Calculated properties

PET-OMat-S (machine-learned potential) predicts that Sr2MnO3 (C2/c) (remark: not the ground state) has a frequency of the lowest Γ-point optical mode (negative values denote imaginary frequencies) of 58.77 cm-1. PET-OMat-S (machine-learned potential) gives IrNiCu2 (C2/m) a frequency of the lowest Γ-point optical mode (negative values denote imaginary frequencies) of 106.3 cm-1. PBEsol predicts that CrNiCo4Al2 (R-3m) has a frequency of the lowest Γ-point optical mode (negative values denote imaginary frequencies) of 142.3 cm-1. r²SCAN gives K4Cu2PSb (Amm2) a frequency of the lowest Γ-point optical mode (negative values denote imaginary frequencies) of 61.97 cm-1. PET-OMat-S (machine-learned potential) predicts that Zr6SnBi2 (P-62m) has a frequency of the lowest Γ-point optical mode (negative values denote imaginary frequencies) of 57.66 cm-1. PET-OMat-S (machine-learned potential) gives LiCu4In (F-43m) a frequency of the lowest Γ-point optical mode (negative values denote imaginary frequencies) of 70.64 cm-1. PET-OMat-S (machine-learned potential) gives MgZn5Se2Te4 (P3m1) a frequency of the lowest Γ-point optical mode (negative values denote imaginary frequencies) of 24.20 cm-1. PBEsol gives indium beta-alumina (InAl11O17) ((10-10)-plane biaxial strain: +1%) a frequency of the lowest Γ-point optical mode (negative values denote imaginary frequencies) of 34.66 cm-1, a mean high-frequency relative permittivity of 3.270 and a directionally averaged long-wavelength refractive index of 1.808. rVV10 gives C10H9NO2 (P21) (P = 1 GPa) a frequency of the lowest Γ-point optical mode (negative values denote imaginary frequencies) of 47.12 cm-1. LDA predicts that MnFe2PtNi4 (P4/mmm) has a frequency of the lowest Γ-point optical mode (negative values denote imaginary frequencies) of 126.4 cm-1. PBEsol predicts that TiGa12 (Im-3) has a frequency of the lowest Γ-point optical mode (negative values denote imaginary frequencies) of 66.70 cm-1. PBEsol gives MgCu2HfTe4 (I-42m) a frequency of the lowest Γ-point optical mode (negative values denote imaginary frequencies) of 39.66 cm-1. PET-OMat-S (machine-learned potential) predicts that HfTaNbN3 (P3m1) has a frequency of the lowest Γ-point optical mode (negative values denote imaginary frequencies) of 89.23 cm-1. PET-OMat-S (machine-learned potential) gives MnAuIn (I4mm) a frequency of the lowest Γ-point optical mode (negative values denote imaginary frequencies) of 72.34 cm-1. GFN1-xTB (tight binding) gives Ag7Cu (Fmmm) a frequency of the lowest Γ-point optical mode (negative values denote imaginary frequencies) of 52.77 cm-1. MACE-MPA-0 (machine-learned potential) predicts that La2Rh4CuBi3 (P-4m2) (remark: doubtful: it relaxed to a cell whose proportions differ from the given one's by over 8%) has a frequency of the lowest Γ-point optical mode (negative values denote imaginary frequencies) of 31.86 cm-1.